DFT results

Calculations on inward diffusion of F at the Si-terminated PtSi(011) surface (axes b < a < c, 1.3 F atoms/nm², from its most stable site up to 2.37 Å deep to that 2.37 to 4.73 Å deep) with rev-vdW-DF2 + harmonic transition-state theory (remark: not checked against measurements) yield a log10 of the rate constant in s⁻¹ (200 °C) of -6.6, a log10 of the rate constant in s⁻¹ (300 °C) of -3.2 and a log10 of the rate constant in s⁻¹ (400 °C) of -0.8. With r2SCAN+rVV10 + harmonic transition-state theory on rescaled rev-vdW-DF2 geometries and vibrations, we obtain for inward diffusion of B at the Mo/Si-terminated tetragonal MoSi2(110) surface (1.9 B atoms/nm², from its most stable site up to 2.15 Å deep to that 2.15 to 4.3 Å deep) (remark: not checked against measurements; metastable, as a structure with a displaced host atom lies lower; the saddle leads to a state with a displaced host atom) a log10 of the rate constant in s⁻¹ (200 °C) of -9.0, a log10 of the rate constant in s⁻¹ (300 °C) of -5.2 and a log10 of the rate constant in s⁻¹ (400 °C) of -2.4. With BEEF-vdW + harmonic transition-state theory on rescaled rev-vdW-DF2 geometries and vibrations, we obtain for B diffusion into the Al/Rh-terminated RhAl(110) surface (1.3 B/nm², most stable surface site → most stable subsurface site within the top 2.15 Å) (remark: not checked against measurements; run without spin, though it may be magnetic) a log10 of the rate constant in s⁻¹ (200 °C) of 3.6, a log10 of the rate constant in s⁻¹ (300 °C) of 5.2 and a log10 of the rate constant in s⁻¹ (400 °C) of 6.3.